Calculated properties

Compound & Space group & Functional & Result & measured \\
\hline
Li$_{3}$Al$_{3}$B$_{4}$O$_{12}$ & I$\bar{4}$3d, no. 220 & DFT-PBEsol & ε$_{∞}$ 2.31; min ω$_{opt}$(Γ) 76 cm⁻¹; top of the phonon spectrum at Γ with the LO–TO correction applied 1389 cm⁻¹; inverse effective dielectric constant (1/ε$_{∞}$ − 1/ε_0) 0.223 & - \\
CaGeP$_{2}$S$_{6}$ & Pc, no. 7 & DFT-r2SCAN & ε$_{∞}$ 6.20 & - \\
SnTl$_{2}$Cl$_{6}$ & Fm$\bar{3}$m, no. 225 & DFT-r2SCAN & ε$_{∞}$ 3.75 & - \\
Sr(IO3)2 & P21 & DFT-r2SCAN & ε$_{∞}$ 3.52; min ω$_{opt}$(Γ) 48 cm⁻¹; top of the phonon spectrum at Γ with the LO–TO correction applied 844 cm⁻¹; average polar-mode frequency ⟨ω⟩ 84 cm⁻¹ & - \\
orthorhombic ZnCs₂F₄ & #62 & DFT-r2SCAN & ε$_{∞}$ 2.21; min ω$_{opt}$(Γ) 25 cm⁻¹; top of the phonon spectrum at Γ with the LO–TO correction applied 509 cm⁻¹ & - \\
Na$_{7}$S$_{2}$Cl$_{3}$ & P3m1, no. 156 & DFT-r2SCAN & ε$_{∞}$ 2.61 & - \\
KNaBe2F6 & P1 & DFT-r2SCAN & ε$_{∞}$ 1.74 & - \\
NiAs-type BaO & - & DFT-r2SCAN & ε$_{∞}$ 4.18; min ω$_{opt}$(Γ) 79 cm⁻¹; top of the phonon spectrum at Γ with the LO–TO correction applied 432 cm⁻¹; average polar-mode frequency ⟨ω⟩ 162 cm⁻¹ & BaO (Fm-3m): electronic permittivity = 3.9 (square of refractive index) \\
orthorhombic NaNH$_{2}$ & - & DFT-r2SCAN & ε$_{∞}$ 2.41; lowest optical phonon frequency 16 cm⁻¹; top of the phonon spectrum at Γ with the LO–TO correction applied 3457 cm⁻¹; ν(Na) for oscillation in unison with its own images 202 cm⁻¹ & - \\
BaHAsO3 & P21/m & DFT-r2SCAN & ε$_{∞}$ 3.40; min ω$_{opt}$(Γ) 52 cm⁻¹; top of the phonon spectrum at Γ with the LO–TO correction applied 3665 cm⁻¹ & - \\
ReTc5Sn2As12 & Cmc21 & DFT-r2SCAN & ε$_{∞}$ 24.89 & - \\
A-type Y2O3 & P-3m1 & DFT-r2SCAN & ε$_{∞}$ 4.11; min ω$_{opt}$(Γ) 141 cm⁻¹; top of the phonon spectrum at Γ with the LO–TO correction applied 649 cm⁻¹ & Y2O3 (Ia-3): electronic permittivity = 3.64 \\